Simulation summary

When Ba4Pd2PtO10 (P21/c) is calculated with DFT-r2SCAN, the average Bader charge of Ba is 1.61 e, the average Bader charge of Pd is 1.41 e, the average Bader charge of Pt is 1.47 e and the average Bader charge of O is -1.07 e.
When Ca3Mg2Al9 (Immm) is calculated with DFT-r2SCAN, the B_0 is 56 GPa.
We ran DFT-HSE06 on C14H13CoNO7 (P-1) and found that its computed bandgap energy is 3.1 eV.
We ran DFT-r2SCAN on CsCmMo2O8 (Pccm) and found that its abs(C_Q) for Mo is 3.97 MHz and its position of the highest-frequency peak in the molybdenum NQR spectrum is 1.17 MHz.
We ran DFT-r2SCAN on La2FeCuN (P4/mmm) and found that its B_0 is 88 GPa.
We ran DFT-HSE06 on Ba3LaInO6 (R-3c) and found that its computed direct gap E_g^dir is 4.56 eV and its computed energy gap including spin-orbit interaction is 4.56 eV.
We ran DFT-r2SCAN on CuHgF4 (I4/mcm) and found that its total magnetic moment per atom is 0.0 Bohr magnetons per atom.
When Sc6Si2Se3S (C2/m) is calculated with DFT-r2SCAN, the single-crystal elastic constant C11 is 186 GPa, the single-crystal elastic constant C12 is 34.4 GPa, the single-crystal elastic constant C13 is 36.7 GPa, the single-crystal elastic constant C22 is 155 GPa, the single-crystal elastic constant C23 is 66.8 GPa and the single-crystal elastic constant C33 is 153 GPa.
When AgIn3Sn2Se8 (R3m) is calculated with r2SCAN+rVV10 (remark: metallic, and in good metals electrons carry most of the heat), the B/G is 7.34, the longitudinal wave speed c_L is 3.32 km s⁻¹, the shear wave velocity is 1.13 km s⁻¹, the Debye sound velocity v_D is 1.28 km s⁻¹, the Debye temperature is 127 K and the minimal lattice thermal conductivity (k_min) is 0.34 W/(m K).
We ran DFT-r2SCAN on FePd5Al2 (Pbam) and found that its magnetisation μ_0M is 0.38 T and its spin polarization ratio at the Fermi level is -47 %.
We ran DFT-r2SCAN on Ti2Ni2IrPdAl2 (P-4m2) and found that its zz component of the Ti electric-field-gradient tensor in its principal axis system is -1.39 ×10²¹ V/m², its quadrupole asymmetry parameter for titanium is 0.96, its abs(C_Q) for Ti is 8.29 MHz, its position of the highest-frequency peak in the titanium NQR spectrum is 1.60 MHz, its zz component of the Pd electric-field-gradient tensor in its principal axis system is -0.54 ×10²¹ V/m² and its quadrupole asymmetry parameter for palladium is 0.54.
When Na2Mn(CO3)(PO4) (P21/m) is calculated with r2SCAN+U, the valence band edge splitting ΔE_v between spin channels is 0.98 eV and the conduction band edge splitting ΔE_c between spin channels is 2.49 eV.